When lutetium tetraboride (#127) (r2SCAN structure) is calculated with PBEsol + Boltzmann transport with a constant mean free path (remark: not checked against measurements), the transverse Lorentz-force magnetoresistance Δρ/ρ (mean over three axes, B × MFP = 100 T nm) is 3.4 %, the transverse Lorentz-force magnetoresistance Δρ/ρ (mean over three axes, B × MFP = 1000 T nm) is 98 %, the longitudinal orbital magnetoresistance Δρ/ρ at Bℓ = 100 T nm, averaged over three axes is 1.6 % and the longitudinal orbital magnetoresistance Δρ/ρ at Bℓ = 1000 T nm, averaged over three axes is 26 %.
When the gas-phase reaction ZrCp2(NMe2)2 → ZrCp2H(NMe2) + MeN=CH2 is calculated with transition-state theory on r2SCAN-D4//PBE0-D3(BJ) (remark: not checked against measurements), the log10(k∞/s⁻¹) at 200 °C is -8.9, the log10(k∞/s⁻¹) at 300 °C is -5.1 and the log10(k∞/s⁻¹) at 400 °C is -2.4.
We ran r2SCAN + T-matrix and Boltzmann transport on a Si atom occupying a Sb lattice site in B3 aluminum antimonide (charge -1, no free-carrier scattering, 1e20 defects/cm³) (remark: this method missed its lab check on dopants that give free carriers; the defect's scattering is probably a little low) and found that its decrease in the lattice contribution to the thermal conductivity at room temperature is 49 % and its increase in thermal resistivity at room temperature is 15 m K/kW.
When an O atom (neighbours Ga at 1.83 Å (which has 4 O), Zn at 1.95 Å (4 O), In at 2.21 Å (6 O), Zn at 2.26 Å (4 O); 2.95 Å from the defect) at an O vacancy (charge 0; the missing O was bonded to 1 In, 1 Ga and 1 Zn; nearest metals Ga at 1.6 Å, Zn at 1.8 Å, In at 2.0 Å, Zn at 3.4 Å and Ga at 3.5 Å) in a-In–Ga–Zn–O with cation ratio In:Ga:Zn = 1:2:1 is calculated with r2SCAN ΔSCF (remark: not checked against measurements; a learned potential made the glass), the O 1s core-level shift (CLS) from the mean O binding energy in the pristine film is -0.03 eV.
We ran optB88-vdW//rev-vdW-DF2 on RhSi (Pnma) (remark: not checked against measurements) and found that its Gibbs free energy of formation at 200 °C (harmonic approximation) is -0.715 eV per atom, its Gibbs free energy of formation at 300 °C (harmonic approximation) is -0.715 eV per atom and its Gibbs free energy of formation at 400 °C (harmonic approximation) is -0.715 eV per atom.
We ran r2SCAN+rVV10//rev-vdW-DF2 on SiH2Cl adsorbed on Ni/Si-terminated NiSi(111) precovered with 1.9 acac per nm² (1.54 nm² cell, acac: acetylacetonate) (remark: the same calculation in rev-vdW-DF2 missed its lab check on clean surfaces) and found that its formation energy referenced to gas-phase SiH4, HCl and H2 is -1.75 eV.
We ran r2SCAN+rVV10 on Hf(OMe)4 adsorbed on β-Si3N4(0001) with 6.0 F and 6.0 NH per nm² (coverage 0.67 per nm², intact) (remark: not checked against measurements; counts from the monomer, though the vapour can be largely dimers; at best metastable, as a reacted form is lower in r2SCAN+rVV10) and found that its E_ads (negative for stable adsorption) is -0.90 eV.
When H on N's site in wurtzite AlN (P63mc) is calculated with HSE06, the most positive stable charge state is 2 e and the minimum stable charge q_min is -2 e.
When a Co atom (bonded to 4 C, and to N and Ti of the surface) of intact adsorbed CoCp(CO)2 on clean (100) surface of TiN (coverage 0.86 per nm²) is calculated with PBEsol ΔSCF on r2SCAN+rVV10 geometries (remark: its lab check passed, but had no case like this; partly dissociated, with a bond stretched by over 18%; its calibration, in a metal, may not carry over; less sure for a transition metal in a compound), the cobalt 2p3/2 electron binding energy below the Fermi level after calibration against a single experimental peak is 779.36 eV.
We ran HSE06 ΔSCF on r2SCAN geometries on a Ga atom (with a share of the trapped electrons; neighbours O at 1.85, 1.87 and 1.92 Å; nearest metal In at 2.78 Å; 1.47 Å from the defect) at an O vacancy (charge 0; the missing O was bonded to 1 In, 1 Ga and 1 Zn; nearest metals Ga at 1.5 Å, In at 1.9 Å, Zn at 2.2 Å, Ga at 3.3 Å and Ga at 3.4 Å) in a-InGaZnO4 (low density, 4.75 g/cc) (remark: not checked against measurements; a learned potential made the glass) and found that its Ga 2p core-level shift (CLS) from the mean Ga binding energy in the pristine film is -0.90 eV.
When a substrate-free Hf0.5Zr0.5O2 film with a thickness of 8 cation layers, cut parallel to the (001) plane of the polar Pca21 crystal (polar axis c, Hf and Zr in alternate planes, with 2 H2O taken up on each face per 26 Å² cell, faces named by its polarization as cut) is calculated with LDA on r2SCAN+rVV10 geometries (remark: the same calculation in r2SCAN+rVV10 missed its lab check; the film left that phase as it relaxed, and what it became depends on the search; rough, as the bare film leaves this phase), the energy of adsorption on the initially bare film, per H2O (negative when energetically favoured) is -2.179 eV.
When the reaction Mo(NH)(CO)3* → Mo(NH)(CO)2* + CO* on Mo/N-terminated β-Mo2N(001) is calculated with optB88-vdW//rev-vdW-DF2 (remark: the same calculation in rev-vdW-DF2 missed its lab check; only an estimate, as no saddle converged), the reaction barrier measured from the adsorbed reactant is 0.36 eV.
When SiH4 adsorbed on bare tetragonal SrTiO3(001), SrO-ended (coverage 0.83 per nm², intact) is calculated with r2SCAN+rVV10 (remark: not checked against measurements; the real surface's reconstruction is left out), the E_ads (negative for stable adsorption) is -1.32 eV.
We ran PBEsol on r2SCAN geometries on the model's only Pt atom bonded to eight Pt in the electrode in a stack of amorphous HfO2 between Pt(111) electrodes (remark: atoms' shifts narrowly missed their lab check; one small model of the interface; the stack has a lower, rebuilt form) and found that its initial-state ΔE_B(Pt 4f) relative to the mean E_B inside the electrode is -0.36 eV.
We ran binary-encounter-Bethe (BEB) theory on Hartree-Fock orbitals with an ωB97M-V threshold on gaseous ZrCl(OH)2 (name: chlorodihydroxozirconium) (remark: not checked against measurements; Hartree-Fock's electronic state may differ from DFT's) and found that its total electron ionization cross section at 8 eV is 0.148 Å², its total electron ionization cross section at 10 eV is 0.464 Å², its total electron ionization cross section at 12 eV is 0.730 Å², its total electron ionization cross section at 15 eV is 1.93 Å², its total electron ionization cross section at 20 eV is 4.34 Å² and its total electron ionization cross section at 30 eV is 7.58 Å².
We ran ωB97M-V//r2SCAN+rVV10 with a CCSD(T) cluster correction on the reaction Si-H* + AlMe3 → Si-AlMe2* + CH4 (ligand exchange on a hydrogen-ended surface) on Si(100)-(2×1), with one H on each dimer atom (1.18 nm² cell) (remark: not checked against measurements) and found that its energy of adsorption before reaction, with negative values for bound states is -0.54 eV, its reaction energy after desorption of the gaseous product, relative to the separated reactants is -0.73 eV, its E_rxn with the gaseous product still adsorbed, relative to the separated reactants is -0.94 eV and its energy required to desorb the gaseous product is 0.21 eV.